Calculated properties

We ran r²SCAN on a (11-21)-oriented Mo5N6 surface (P63/mcm, #193) and found that its vacuum work function is 4.23 eV. We ran r2SCAN+rVV10 on the (001) surface of MoSi2-type Ti2Pd (I4/mmm) and found that its vacuum work function is 4.24 eV. When the (112) surface of Pd2B2O (I4/mmm) is calculated with GGA-PBE, the vacuum work function is 4.71 eV. We ran r²SCAN on the (001) surface of TiGeAs (P4/nmm) and found that its vacuum work function is 5.01 eV. We ran GGA-PBE on a (001)-oriented CsNi2Si2 surface (I4/mmm, #139) (no spin) and found that its vacuum work function is 1.23 eV. When the (100) surface of half-Heusler MgCuSb (F-43m) is calculated with r²SCAN, the vacuum work function is 4.00 eV. When a (001)-oriented Ga4KLiPt3 surface (P4/mmm, #123) is calculated with GGA-PBE, the vacuum work function is 2.23 eV. When a (10-10)-oriented AuMg3 surface (P63/mmc, #194) is calculated with r²SCAN, the vacuum work function is 3.28 eV. When a (001)-oriented ε-Ag3Sn surface (another cut) is calculated with r²SCAN, the vacuum work function is 4.30 eV. When a (101)-oriented Ba2Pt surface (Pnnm, #58) is calculated with GGA-PBE, the vacuum work function is 2.30 eV. We ran r²SCAN on the (110) surface of LaRuSi3 (I4mm) and found that its vacuum work function is 4.19 eV. We ran r²SCAN on the (111) surface of PrNiH3 (Cmcm) and found that its vacuum work function is 3.22 eV.